- InGaZnO4 quenched into the amorphous state at 3 K ps⁻¹, O atom (neighbours Ga at 1.78 Å (which has 4 O), Zn at 1.98 Å (4 O), In at 2.08 Å (6 O); 3.25 Å from the defect) at an O vacancy holding one H (charge -1; as H on metal; the missing O was bonded to 2 Ga and 2 Zn; nearest metals Zn at 1.3 Å, Zn at 1.6 Å, Ga at 2.3 Å, In at 2.8 Å and Ga at 3.2 Å): HSE06 ΔSCF on r2SCAN geometries (remark: not checked against measurements; a learned potential made the glass; it may ionize in a larger cell; metals trap two of the electrons, and in HSE06 such forms are almost never as stable as charge +1; without the cell's charged background, about 0.2 eV higher per unit of positive charge) ΔBE(O 1s) relative to the O mean in the defect-free film -0.56 eV
- chlorine-passivated Si(100)-2×1 surface with a single Cl on every dimer atom, O atom (in C4H12HfO4; bonded to C and Hf; one of 2 alike) of reacted Hf(OMe)4 (turned into C4H12Cl2HfO4 (with Cl2 from the slab, on Si)), coverage 0.85 per nm²: HSE06 ΔSCF on r2SCAN+rVV10 geometries (remark: not checked against measurements; other products may be lower) O 1s CLS vs. the central O of C–O–Hf in gaseous Hf(OMe)4 -0.34 eV
- amorphous Al2O3 on amorphous SiO2, O atom (bonded to 3 Al at 1.78 to 1.89 Å; 5.5 Å into the amorphous Al2O3 from the interface) in a stack: PBEsol ΔSCF on HSE06 geometries (remark: atoms' shifts narrowly missed their lab check; one small model of the interface) O 1s binding energy shift relative to the average inside the amorphous Al2O3 0.46 eV, initial-state shift ΔEB of the O 1s level relative to its mean in the interior of the amorphous Al2O3 0.57 eV, final-state term of ΔEB(O 1s) relative to the mean line inside the a-Al2O3 -0.11 eV
- amorphous InGaZnO_x (In/Ga/Zn molar ratio 1/3/6), O atom (neighbours Zn at 1.94 Å (which has 4 O), Zn at 1.95 Å (5 O), Zn at 1.97 Å (4 O), In at 2.08 Å (6 O)), defect-free, quenched sample 2: HSE06 ΔSCF on r2SCAN geometries (remark: not checked against measurements; a learned potential made the glass) ΔBE(O 1s) relative to the O mean in the defect-free film -0.43 eV